First-principles data

BaCuCl3 (P21/c) | r2SCAN's bands fitted to HSE06's (with spin-orbit coupling) | band gap of the bands used, in HSE06 with spin-orbit coupling 4.46 eV
RbMg4P3 (R-3m) | r2SCAN's bands fitted to HSE06's (with spin-orbit coupling) | band gap of the bands used, in HSE06 with spin-orbit coupling 1.86 eV
Na2TiGeO5 (P4/nmm) | r2SCAN's bands fitted to HSE06's (with spin-orbit coupling) | band gap of the bands used, in HSE06 with spin-orbit coupling 5.33 eV
ordered Mg0.5Hg0.5Te0.5Se0.5 (R3m) | r2SCAN's bands fitted to HSE06's (with spin-orbit coupling) | band gap of the bands used, in HSE06 with spin-orbit coupling 0.75 eV
Cu2InBS4 (I-4) | r2SCAN's bands fitted to HSE06's (with spin-orbit coupling) | band gap of the bands used, in HSE06 with spin-orbit coupling 2.44 eV
PbSb2Te4 (R-3m) | r2SCAN's bands fitted to HSE06's (with spin-orbit coupling) | band gap of the bands used, in HSE06 with spin-orbit coupling 0.06 eV
InSbSe (Pm) | r2SCAN's bands fitted to HSE06's (with spin-orbit coupling) | band gap of the bands used, in HSE06 with spin-orbit coupling 1.30 eV
ordered Bi2Se1.5S1.5 (Pmc21) | r2SCAN's bands fitted to HSE06's (with spin-orbit coupling) | band gap of the bands used, in HSE06 with spin-orbit coupling 1.11 eV
KCuSe (P63/mmc) | r2SCAN's bands fitted to HSE06's (with spin-orbit coupling) | band gap of the bands used, in HSE06 with spin-orbit coupling 1.40 eV
AgBi2Se3Cl (C2/m), temperature: 900, bands: hse06, carriers: electrons, doping: 19 | r2SCAN's bands fitted to HSE06's (with spin-orbit coupling) | band gap of the bands used, in HSE06 with spin-orbit coupling 0.59 eV
Sr2AuSb (Fm-3m) | r2SCAN's bands fitted to HSE06's (with spin-orbit coupling) | band gap of the bands used, in HSE06 with spin-orbit coupling 0.70 eV
ordered Mg0.25Cd0.25Zn0.5Te (I-42m) | r2SCAN's bands fitted to HSE06's (with spin-orbit coupling) | band gap of the bands used, in HSE06 with spin-orbit coupling 1.96 eV
ZnIn2GeN4 (Pmn21), temperature: 600, bands: hse06, carriers: electrons, doping: 19 | r2SCAN's bands fitted to HSE06's (with spin-orbit coupling) | band gap of the bands used, in HSE06 with spin-orbit coupling 1.71 eV
SrW2O6 (C2/m) | r2SCAN's bands fitted to HSE06's (with spin-orbit coupling) | band gap of the bands used, in HSE06 with spin-orbit coupling 2.55 eV
Hf3GeO8 (I-42m) | r2SCAN's bands fitted to HSE06's (with spin-orbit coupling) | band gap of the bands used, in HSE06 with spin-orbit coupling 6.36 eV
β-Ga2O3 | r2SCAN's bands fitted to HSE06's (with spin-orbit coupling) | band gap of the bands used, in HSE06 with spin-orbit coupling 4.18 eV